Relaxed structures from a DFT study of In on Al's site at the perfect basal screw dislocation in AlN (P63mc)

They can include metastable forms and reference structures, such as a clean host or a free molecule. Learned potentials proposed many of the starting structures, and made any amorphous part.

The defect in the dipole's cell (Al287InN288), relaxed in r2SCAN:
576
Lattice="16.2484 -14.9327 1.5532 16.1962 14.9327 -1.5536 0 0 12.4276" pbc="T T T"
N 22.721 7.198 -0.663
Al 10.132 7.76 -0.597
Al 20.929 7.778 -0.476
N 20.934 9.674 -0.455
Al 11.936 10.237 -0.452
N 20.935 4.703 -0.365
Al 11.943 5.281 -0.383
N 11.929 7.177 -0.437
N 17.327 7.18 -0.362
Al 15.532 7.767 -0.358
N 15.534 9.661 -0.362
Al 17.328 10.254 -0.356
N 15.539 4.688 -0.275
Al 17.33 5.285 -0.284
N 17.325 12.15 -0.29
Al 15.533 12.737 -0.267
N 11.926 2.19 -0.158
Al 20.899 2.803 -0.226
N 17.316 2.197 -0.106
Al 15.528 2.79 -0.123
N 15.556 -0.297 0.125
Al 17.342 0.298 0.105
N 20.934 -0.317 0.192
Al 11.957 0.289 0.162
Al 22.696 0.29 0.218
N 25.559 2.125 0.24
N 3.776 2.2 0.179
Al 29.077 2.789 0.154
N 17.35 -2.785 0.294
Al 15.558 -2.194 0.269
N 11.964 -2.795 0.358
Al 20.95 -2.212 0.389
N 10.199 -0.308 0.353
Al 10.177 -2.194 0.503
Al 7.443 2.788 0.516
N 10.167 -5.261 0.617
Al 22.759 -4.677 0.627
N 22.748 -2.776 0.599
N 7.44 4.684 0.58
Al 25.465 5.309 0.584
N 26.386 -5.275 0.933
Al 6.536 -4.673 0.933
N 9.214 7.17 0.941
Al 23.645 7.759 0.876
N 6.523 -2.773 0.96
N 23.664 4.861 0.986
Al 9.225 5.271 0.954
Al 26.402 -2.211 1.052
N 20.024 7.187 1.097
Al 12.837 7.763 1.124
N 12.841 9.655 1.11
Al 20.023 10.259 1.115
N 28.19 -2.806 1.194
Al 4.732 -2.199 1.171
N 26.428 -0.334 1.206
N 9.178 2.187 1.238
In 23.695 2.737 1.244
N 12.847 4.687 1.197
Al 20.026 5.291 1.19
N 14.632 7.176 1.196
Al 18.228 7.771 1.182
N 18.23 9.666 1.189
Al 14.633 10.247 1.192
Al 6.482 0.323 1.302
N 18.234 4.694 1.276
Al 14.639 5.28 1.262
N 14.634 12.142 1.271
Al 18.226 12.74 1.272
N 4.721 -0.301 1.371
N 31.782 -0.298 1.429
Al 28.187 0.277 1.386
N 14.625 2.195 1.446
N 20.01 2.198 1.395
Al 12.838 2.792 1.381
Al 18.22 2.794 1.422
Al 1.122 0.3 1.456
N 14.666 -12.74 1.656
Al 18.245 -12.136 1.691
N 12.873 -0.301 1.732
N 18.248 -0.297 1.684
Al 14.651 0.295 1.66
Al 20.035 0.3 1.705
N 28.193 2.179 1.704
N 18.259 -10.237 1.835
Al 14.669 -9.652 1.842
N 14.659 -2.788 1.838
Al 18.252 -2.196 1.84
Al 4.684 2.806 1.775
Al 26.435 2.785 1.836
N 12.878 -10.247 1.899
Al 20.049 -9.642 1.925
N 14.66 -7.756 1.91
Al 18.254 -7.165 1.929
N 18.255 -5.272 1.922
Al 14.66 -4.683 1.915
N 20.04 -2.797 1.94
Al 12.868 -2.197 1.884
Al 9.222 0.273 1.899
N 6.437 2.176 1.936
N 20.05 -7.748 2.016
Al 12.866 -7.165 1.98
N 12.867 -5.274 1.997
Al 20.051 -4.689 1.996
N 23.705 -0.277 1.972
N 9.238 -2.778 2.101
N 26.386 4.674 2.083
Al 6.506 5.27 2.123
N 9.258 -7.731 2.157
Al 23.669 -7.172 2.236
N 23.675 -5.269 2.205
Al 9.249 -4.679 2.191
Al 23.673 -2.186 2.163
N 7.455 -5.264 2.462
Al 25.468 -4.683 2.47
Al 7.455 -2.189 2.502
N 22.714 7.209 2.472
Al 10.132 7.761 2.51
N 25.454 -2.783 2.56
N 10.156 4.683 2.554
Al 22.716 5.323 2.567
Al 20.923 7.784 2.636
N 3.821 -2.779 2.725
N 7.502 -0.294 2.711
N 20.931 4.704 2.75
Al 11.943 5.281 2.723
N 11.928 7.177 2.67
N 17.327 7.18 2.744
Al 15.532 7.767 2.749
N 15.535 9.661 2.745
N 20.932 9.678 2.653
Al 11.933 10.241 2.655
Al 29.09 -2.204 2.776
Al 25.445 0.264 2.751
Al 10.152 2.796 2.779
N 15.538 4.688 2.831
Al 17.329 5.284 2.821
Al 17.328 10.254 2.751
N 17.326 12.15 2.817
Al 15.533 12.737 2.84
N 29.099 -0.309 2.928
N 11.926 2.19 2.948
N 2.026 -0.294 2.984
Al 3.809 0.309 2.973
Al 30.877 0.292 3.001
N 22.553 2.107 2.979
N 17.315 2.198 2.999
Al 15.527 2.791 2.982
Al 20.855 2.804 2.952
N 17.348 -12.735 3.221
Al 15.561 -12.143 3.23
N 15.555 -0.297 3.232
Al 17.341 0.298 3.212
N 20.916 -0.333 3.314
Al 11.958 0.289 3.269
N 3.777 2.2 3.286
Al 29.079 2.791 3.272
N 15.567 -10.245 3.38
Al 17.357 -9.649 3.396
N 17.35 -2.786 3.401
Al 15.558 -2.195 3.376
Al 22.683 0.27 3.425
N 25.387 2.188 3.364
N 20.958 -10.229 3.478
Al 11.977 -9.65 3.481
N 11.959 -7.754 3.541
N 17.354 -7.754 3.474
Al 15.56 -7.166 3.465
N 15.561 -5.272 3.47
Al 17.354 -4.681 3.466
N 11.964 -2.796 3.465
Al 20.94 -2.218 3.5
N 10.199 -0.308 3.46
Al 20.96 -7.167 3.588
N 20.964 -5.269 3.569
Al 11.963 -4.687 3.558
Al 10.177 -2.194 3.609
Al 7.443 2.788 3.623
Al 10.164 -7.159 3.702
N 10.166 -5.264 3.731
Al 22.757 -4.674 3.734
N 22.742 -2.772 3.708
N 7.44 4.684 3.687
Al 25.443 5.266 3.691
N 22.753 -7.763 3.764
N 26.384 -5.273 4.038
Al 6.535 -4.673 4.039
N 9.214 7.171 4.047
Al 23.644 7.779 3.99
N 6.523 -2.773 4.067
N 23.658 4.675 4.093
Al 9.225 5.272 4.06
Al 26.394 -2.196 4.156
N 20.018 7.189 4.206
Al 12.836 7.764 4.23
N 12.839 9.657 4.216
Al 20.024 10.258 4.224
N 28.181 -2.799 4.3
Al 4.732 -2.199 4.279
N 26.414 -0.306 4.305
N 9.178 2.187 4.344
Al 23.64 2.77 4.28
N 12.847 4.687 4.304
Al 20.017 5.297 4.302
N 14.631 7.176 4.303
Al 18.224 7.772 4.29
N 18.229 9.667 4.296
Al 14.632 10.249 4.299
Al 6.482 0.324 4.409
N 18.226 4.696 4.385
Al 14.638 5.28 4.368
N 14.632 12.144 4.377
Al 18.227 12.74 4.379
N 4.721 -0.302 4.478
N 31.782 -0.298 4.536
Al 28.179 0.285 4.491
N 19.959 2.192 4.528
Al 12.837 2.792 4.487
Al 18.194 2.797 4.542
Al 1.122 0.3 4.563
N 14.624 2.195 4.553
N 14.665 -12.74 4.769
Al 18.245 -12.136 4.799
N 12.872 -0.302 4.838
N 18.234 -0.302 4.796
Al 14.65 0.294 4.767
Al 20.014 0.299 4.816
N 28.151 2.189 4.801
N 18.259 -10.237 4.942
Al 14.669 -9.652 4.95
N 14.659 -2.789 4.945
Al 4.684 2.806 4.882
Al 26.378 2.798 4.949
N 12.879 -10.247 5.008
Al 20.049 -9.642 5.032
N 14.66 -7.756 5.018
Al 18.254 -7.165 5.036
N 18.255 -5.271 5.029
Al 14.66 -4.683 5.022
Al 12.867 -2.198 4.991
Al 18.247 -2.199 4.95
Al 9.222 0.273 5.006
N 6.438 2.176 5.043
N 20.049 -7.748 5.124
Al 12.866 -7.167 5.087
N 12.867 -5.275 5.103
Al 20.05 -4.687 5.107
N 20.038 -2.794 5.056
N 23.712 -0.3 5.089
N 9.238 -2.774 5.208
N 26.381 4.682 5.195
Al 6.506 5.27 5.229
N 9.238 -7.762 5.265
Al 23.669 -7.17 5.343
N 23.676 -5.267 5.312
Al 9.25 -4.673 5.299
Al 23.674 -2.196 5.28
N 7.457 -5.255 5.572
Al 25.47 -4.681 5.576
Al 7.455 -2.188 5.609
N 22.725 7.174 5.564
Al 10.132 7.762 5.616
N 25.459 -2.781 5.667
N 10.156 4.683 5.66
Al 22.723 5.275 5.659
Al 20.931 7.772 5.741
N 3.821 -2.78 5.833
N 7.502 -0.293 5.817
Al 11.942 5.282 5.83
N 11.928 7.177 5.776
N 20.937 9.669 5.759
Al 11.933 10.242 5.761
Al 29.088 -2.199 5.881
Al 25.44 0.272 5.866
N 22.642 2.171 5.914
Al 10.152 2.796 5.886
N 15.535 4.689 5.939
N 20.927 4.702 5.853
Al 17.325 5.287 5.93
N 17.325 7.182 5.852
Al 15.531 7.768 5.856
N 15.534 9.662 5.852
Al 17.327 10.255 5.858
N 17.326 12.15 5.924
Al 15.533 12.738 5.945
N 29.095 -0.303 6.029
Al 20.889 2.8 6.026
N 2.028 -0.295 6.09
Al 3.809 0.309 6.079
Al 30.875 0.294 6.105
N 11.926 2.191 6.055
N 17.301 2.196 6.114
Al 15.519 2.792 6.093
N 17.348 -12.735 6.329
Al 15.562 -12.142 6.338
N 15.551 -0.298 6.341
Al 17.334 0.298 6.322
N 20.935 -0.308 6.416
Al 11.957 0.289 6.376
N 3.777 2.2 6.393
Al 29.063 2.792 6.371
N 15.567 -10.244 6.488
Al 17.358 -9.648 6.503
N 17.347 -2.786 6.511
Al 15.555 -2.195 6.484
Al 22.698 0.319 6.507
N 25.39 2.193 6.484
N 20.958 -10.229 6.585
Al 11.971 -9.65 6.587
N 11.955 -7.754 6.646
N 17.354 -7.753 6.581
Al 15.56 -7.165 6.572
N 15.56 -5.272 6.577
Al 17.354 -4.681 6.575
N 11.962 -2.798 6.572
Al 20.95 -2.204 6.607
N 10.199 -0.307 6.567
Al 20.96 -7.168 6.695
N 20.964 -5.271 6.677
Al 11.961 -4.69 6.664
Al 10.177 -2.192 6.716
Al 7.443 2.789 6.73
Al 10.158 -7.17 6.804
N 10.164 -5.272 6.834
Al 22.757 -4.677 6.842
N 22.742 -2.779 6.819
N 7.44 4.684 6.794
Al 25.447 5.274 6.803
N 22.753 -7.763 6.87
N 26.385 -5.273 7.144
Al 6.535 -4.668 7.148
Al 23.643 7.766 7.089
N 6.522 -2.77 7.175
N 23.665 4.688 7.199
Al 9.226 5.271 7.167
N 9.215 7.17 7.154
Al 26.397 -2.194 7.263
Al 23.659 2.79 7.306
N 20.021 7.187 7.311
Al 12.836 7.764 7.337
N 12.841 9.656 7.321
Al 20.026 10.254 7.33
N 28.184 -2.798 7.407
Al 4.731 -2.197 7.386
N 26.419 -0.306 7.408
N 12.846 4.687 7.411
Al 20.019 5.293 7.405
N 14.631 7.177 7.41
Al 18.226 7.772 7.396
N 18.23 9.667 7.403
Al 14.633 10.249 7.405
Al 6.482 0.324 7.516
N 9.178 2.188 7.452
N 18.227 4.696 7.49
Al 14.636 5.281 7.476
N 14.636 12.144 7.482
Al 18.227 12.739 7.485
N 4.721 -0.301 7.585
N 31.783 -0.297 7.639
Al 28.182 0.287 7.598
N 19.983 2.197 7.613
Al 12.834 2.793 7.595
Al 18.206 2.796 7.64
Al 1.123 0.3 7.668
N 14.619 2.195 7.662
N 14.654 -12.738 7.87
Al 18.246 -12.135 7.905
N 12.87 -0.303 7.946
N 18.242 -0.298 7.9
Al 14.647 0.294 7.875
Al 20.024 0.307 7.919
N 28.153 2.189 7.907
N 18.259 -10.237 8.049
Al 4.684 2.806 7.989
N 12.875 -10.245 8.113
Al 14.667 -9.652 8.055
Al 20.05 -9.642 8.139
N 14.658 -7.756 8.124
Al 18.255 -7.164 8.143
N 18.257 -5.269 8.136
Al 14.659 -4.683 8.129
N 14.657 -2.789 8.053
Al 12.866 -2.198 8.098
Al 18.25 -2.196 8.056
Al 9.222 0.274 8.113
N 6.438 2.177 8.15
Al 26.38 2.799 8.058
N 20.049 -7.75 8.23
Al 12.864 -7.166 8.193
N 12.866 -5.275 8.21
Al 20.052 -4.683 8.213
N 20.042 -2.787 8.16
N 23.72 -0.295 8.183
N 9.238 -2.777 8.314
N 26.383 4.684 8.304
Al 6.506 5.269 8.337
N 9.241 -7.759 8.374
Al 23.67 -7.172 8.45
N 23.677 -5.271 8.418
Al 9.249 -4.678 8.403
Al 23.675 -2.191 8.384
N 7.455 -5.263 8.675
Al 25.47 -4.682 8.682
Al 7.455 -2.187 8.716
N 22.726 7.175 8.668
Al 10.133 7.76 8.723
N 25.46 -2.781 8.772
N 10.156 4.683 8.768
Al 22.726 5.276 8.76
Al 20.932 7.77 8.847
N 3.822 -2.783 8.939
N 7.502 -0.293 8.924
Al 11.942 5.281 8.938
N 11.929 7.177 8.884
N 20.937 9.668 8.866
Al 11.936 10.239 8.868
Al 29.092 -2.2 8.986
Al 25.447 0.271 8.972
N 22.655 2.179 8.952
Al 10.151 2.797 8.994
N 15.536 4.689 9.045
N 20.929 4.706 8.958
Al 17.326 5.287 9.035
N 17.325 7.181 8.958
Al 15.531 7.768 8.963
N 15.534 9.662 8.959
Al 17.328 10.254 8.964
N 17.326 12.15 9.031
N 29.104 -0.304 9.131
Al 20.899 2.806 9.116
Al 15.533 12.738 9.053
N 2.027 -0.295 9.197
Al 3.808 0.31 9.186
Al 30.881 0.295 9.21
N 11.925 2.191 9.163
N 17.305 2.197 9.214
Al 15.521 2.791 9.197
N 17.347 -12.735 9.433
Al 15.561 -12.141 9.439
N 15.553 -0.297 9.446
Al 17.337 0.299 9.426
N 20.944 -0.303 9.519
Al 11.957 0.289 9.483
N 3.776 2.2 9.5
Al 29.076 2.796 9.47
N 15.567 -10.243 9.592
Al 17.358 -9.647 9.609
N 17.349 -2.785 9.616
Al 15.556 -2.195 9.59
Al 22.706 0.33 9.597
N 25.403 2.19 9.592
N 20.958 -10.229 9.692
Al 11.972 -9.647 9.694
N 17.354 -7.753 9.687
Al 15.56 -7.165 9.678
N 15.561 -5.271 9.683
Al 17.354 -4.68 9.681
N 11.963 -2.797 9.679
Al 20.955 -2.202 9.713
N 10.198 -0.308 9.674
N 11.956 -7.752 9.753
Al 20.959 -7.169 9.801
N 20.964 -5.272 9.782
Al 11.961 -4.689 9.77
Al 10.177 -2.193 9.822
Al 7.443 2.788 9.837
Al 10.16 -7.166 9.912
N 10.164 -5.269 9.94
Al 22.757 -4.68 9.946
N 22.744 -2.783 9.921
N 7.44 4.684 9.901
Al 25.449 5.28 9.909
N 22.754 -7.764 9.978
N 26.387 -5.275 10.25
Al 23.645 7.776 10.191
Al 6.535 -4.669 10.252
N 6.522 -2.771 10.28
N 23.665 4.691 10.301
Al 9.225 5.271 10.274
N 9.215 7.171 10.261
Al 26.405 -2.2 10.367
Al 23.665 2.791 10.365
N 20.02 7.187 10.418
Al 12.837 7.762 10.444
N 12.841 9.654 10.429
Al 20.025 10.256 10.435
N 28.19 -2.802 10.512
Al 4.731 -2.198 10.492
N 26.44 -0.315 10.503
N 12.847 4.687 10.518
Al 20.019 5.293 10.51
N 14.632 7.176 10.517
Al 18.226 7.771 10.502
N 18.23 9.666 10.509
Al 14.633 10.248 10.513
Al 6.482 0.324 10.623
N 9.177 2.187 10.559
N 18.228 4.698 10.596
Al 14.638 5.28 10.584
N 14.635 12.143 10.59
Al 18.227 12.74 10.592
N 4.72 -0.301 10.691
N 31.783 -0.297 10.748
Al 28.196 0.289 10.699
N 19.976 2.199 10.702
Al 12.837 2.792 10.702
Al 18.204 2.799 10.74
Al 1.123 0.3 10.775
N 14.624 2.195 10.769
N 14.664 -12.738 10.973
Al 18.245 -12.135 11.011
N 18.244 -0.298 11.004
Al 14.65 0.295 10.982
Al 20.024 0.309 11.019
N 28.182 2.19 11.002
N 12.872 -0.302 11.052
Al 4.684 2.806 11.096
Al 26.412 2.799 11.144
N 12.88 -10.242 11.217
N 18.259 -10.237 11.155
Al 14.669 -9.65 11.161
Al 20.049 -9.642 11.246
N 14.661 -7.755 11.23
Al 18.254 -7.164 11.25
N 18.256 -5.27 11.243
Al 14.66 -4.683 11.236
N 14.659 -2.788 11.159
Al 12.867 -2.197 11.204
Al 18.252 -2.197 11.161
Al 9.222 0.272 11.22
N 20.049 -7.749 11.337
Al 12.866 -7.165 11.299
N 12.867 -5.273 11.316
Al 20.052 -4.685 11.317
N 20.042 -2.791 11.262
N 23.752 -0.322 11.272
N 6.437 2.176 11.257
N 9.238 -2.774 11.42
N 26.387 4.69 11.407
Al 6.506 5.269 11.444
N 9.242 -7.753 11.481
N 23.678 -5.269 11.525
Al 9.25 -4.673 11.509
Al 23.688 -2.208 11.482
Al 23.67 -7.172 11.557
N 7.457 -5.257 11.779
Al 25.474 -4.687 11.789
Al 7.455 -2.189 11.823
N 25.47 -2.79 11.878
N 10.156 4.683 11.875
Al 22.723 5.304 11.854
N 3.821 -2.782 12.045
N 7.501 -0.294 12.031
N 22.618 2.112 11.95
Al 29.091 -2.202 12.095
Al 25.486 0.258 12.064
Al 10.152 2.796 12.1
N 29.1 -0.306 12.243
N 2.027 -0.295 12.304
Al 3.808 0.31 12.293
Al 30.879 0.293 12.32
N 17.348 -12.735 12.54
Al 15.561 -12.142 12.547
N 15.567 -10.244 12.7
Al 17.358 -9.648 12.716
N 20.958 -10.229 12.799
Al 11.976 -9.646 12.8
N 17.354 -7.754 12.794
Al 15.56 -7.165 12.786
N 15.561 -5.271 12.79
Al 17.354 -4.68 12.787
N 11.96 -7.75 12.859
Al 20.96 -7.168 12.908
N 20.965 -5.271 12.888
Al 11.963 -4.686 12.877
Al 10.166 -7.156 13.015
N 22.754 -7.764 13.084
